Computed values

When thermal ALD of WSi2 on Si-terminated tetragonal WSi2(112) from WBr5, then SiH3Cl (doses: 10 Pa for 2 s then 100 Pa for 10 s, with 5 s purges) is calculated with a mean-field microkinetic model on rev-vdW-DF2 (worse than guessing on published processes) (remark: this model missed its lab check; growth from the precursor alone may be false; some by-products' volatility is assumed; whether it grows is reversed if a metal atom can join or leave the film with one halogen; saturation is unsure, as dense layers rebuild the surface; no growth of WSi2; that may be false, as this functional puts deposition too far uphill), the net Si growth per cycle (100 °C) is 0.00 atoms/nm², the net W growth per cycle (100 °C) is 0.00 atoms/nm², the net Si growth per cycle (200 °C) is 0.00 atoms/nm² and the net W growth per cycle (200 °C) is 0.00 atoms/nm².
We ran a mean-field microkinetic model on RPBE//rev-vdW-DF2 (worse than guessing on published processes) on thermal ALD of TiSi2 on Si-terminated C54-TiSi2(111) from Ti(N(CH3)2)3Cp, then SiCl4, then H2 (doses: 10 Pa for 2 s then 100 Pa for 10 s then 100 Pa for 10 s, with 5 s purges) (remark: this model missed its lab check; the model has no sink for the precursor's carbon, so any that stays limits growth; saturation is unsure, as dense layers rebuild the surface; no growth of TiSi2; that may be false, as this functional puts deposition too far uphill) and found that its net Si growth per cycle (100 °C) is 0.00 atoms/nm², its net Ti growth per cycle (100 °C) is 0.00 atoms/nm², its net Si growth per cycle (200 °C) is 0.00 atoms/nm², its net Ti growth per cycle (200 °C) is 0.00 atoms/nm², its net Si growth per cycle (300 °C) is 0.00 atoms/nm² and its net Ti growth per cycle (300 °C) is 0.00 atoms/nm².
When thermal ALD of TaSi2 on Si-terminated TaSi2(10-12) from TaBr5, then SiH3N(CH3)2 (doses: 10 Pa for 2 s then 100 Pa for 10 s, with 5 s purges) is calculated with a mean-field microkinetic model on RPBE//rev-vdW-DF2 (worse than guessing on published processes) (remark: this model missed its lab check; some by-products' volatility is assumed; saturation is unsure, as dense layers rebuild the surface; no growth of TaSi2; that may be false, as this functional puts deposition too far uphill), the net Si growth per cycle (100 °C) is 0.00 atoms/nm², the net Ta growth per cycle (100 °C) is 0.00 atoms/nm², the net Si growth per cycle (200 °C) is 0.00 atoms/nm², the net Ta growth per cycle (200 °C) is 0.00 atoms/nm², the net Si growth per cycle (300 °C) is 0.082 atoms/nm² and the net Ta growth per cycle (300 °C) is 0.041 atoms/nm².